Computed values

VFeCoSi (F-43m), (110) surface, 4.0 Å film by GGA-PBEsol → magnetic moment 0.05 μB/atom
rutile ZnF2 (P42/mnm, #136), copper dopant on a zinc site (Cu(Zn)), 1 in every 8 substituted by GGA-PBEsol → total spin moment ms of the cell 1 μB, maximum spin magnetic moment on a single atom 0.727 μB
ScLaO3 (P63/mmc, #194), (10-10) facet, 12.9 Å thick film by GGA-PBEsol → surface energy 0.73 J m-2
MnS (R-3m, #166), neutral carbon interstitial defect (C(i)), 28-atom cell, Mn-rich growth conditions by PET-OMat-S (machine-learned potential) → ΔEf 2.91 eV
HgCdSTe (R3m, #160) by GGA-PBEsol → E_form -0.26 eV/atom
fluorite-type CoSi2, (111) facet, 9.3 Å thick film by LDA → density of states N(E) averaged over approximately EF ± 0.2 eV 0.675 states/eV per atom
KO3Br (R3m, #160) by r²SCAN → average high-frequency dielectric constant 2.757, long-wavelength index of refraction (isotropic average) 1.661, ne − no -0.133; vs measured: refractive index = 1.599 (trigonal, at 589 nm, along c)
EuSrSi4 (I-4m2, #119) by r²SCAN (remark: doubtful) → density of states N(E) averaged over approximately EF ± 0.4 eV 0.844 states/eV per atom